compound, symmetry, system, theory, remark, energy of substitution [eV]
C6Hf5Sc, #12, "niobium incorporated on the hafnium sublattice (Nb_Hf) (site 1 of 3), 1 of 20 replaced", PET-MAD-S 1.6 (machine-learned potential), -, 0.33
CdS3Zn2, #8, "silver incorporated on the cadmium sublattice (Ag_Cd) (site 2 of 2), 1 of 6 replaced", MACE-MPA-0 (machine-learned potential), -, 1.38
SrPdBi2O6, R3, "Pt substituting for Pd, 1 in 4", vdW-DF3-opt2, -, -0.48
TiMo2Mn, F-43m, "V substituting for Mn, 1 in 8", PBEsol, -, 0.10
InVO4, Cmcm, "Pd substituting for V, 1 in 6", PBEsol, -, 10.85
C6Ge2Si5Sn3, #1, "nitrogen incorporated on the carbon sublattice (N_C) (site 4 of 6), 1 of 12 replaced", HSE06, -, -0.38
wolframite-type O4ScTa, #13, "zinc incorporated on the scandium sublattice (Zn_Sc), 1 of 4 replaced", LDA, doubtful: it includes the strain energy of another functional's geometry, 8.02
Cd5S5TeZn, #156, "mercury incorporated on the cadmium sublattice (Hg_Cd) (site 3 of 5), 1 of 20 replaced", AM05, doubtful: it includes the strain energy of another functional's geometry, 0.90